Calculated properties

| Compound | Space group | Functional | Remark | Formation enthalpy [eV per atom] |
|---|---|---|---|---|
| cesium thallium zirconium bromide CsTlZrBr₆ | #146 | r2SCAN meta-GGA | doubtful: it includes the strain energy of another functional's geometry | -1.77 |
| Na2LiSb | F-43m | MACE-MPA-0+D3(BJ) (machine-learned potential) | - | -0.52 |
| SnIr₂GeTe₈ | #2 | rMS-RPBEl | - | -0.19 |
| PtCu intermetallic | #221 | WC | - | -0.08 |